First-principles data

A surface Ir atom (bonded to 9 Ir, and to 2 C and Ir of the adsorbate; 0.3 Å above the adsorbate-free surface's top heavy atom) beside intact adsorbed (1,3-cyclohexadiene)(methylcyclopentadienyl)iridium on clean Ir(111) surface (coverage 0.98 per nm²) was studied in r2SCAN on r2SCAN+rVV10 geometries (remark: partly dissociated, with a bond stretched by over 18%), where its atoms-in-molecules (AIM) charge on Ir in the ground state equals 0.03 e and its net Bader charge of the core-ionized iridium atom, core-hole charge included equals -0.12 e.